hydroxyl-terminated monoclinic HfO2(-111) (2.3 terminal + 2.3 bridging OH per nm²), ordered monolayer of the silanetriol C12H28O3Si (O-H* + R-Si(OH)3 → O-Si(OH)2R* + H2O, R = dodecyl) / rev-vdW-DF2 (remark: this kind of calculation missed its lab check; the silanes aren't cross-linked; at one density or more, protons moved, so the layer isn't quite the equation's product; at one density or more, includes a rearrangement of the surface) / optimal packing density in terms of energy per molecule, comparing 2.29 and 4.58 2.29 molecules/nm²